First-principles data

ScHfAl4 in F-43m, neutral Sc-on-Al antisite, 48-atom cell by BEEF-vdW => density of states within about 0.4 eV of the Fermi level 0.486 states/eV per atom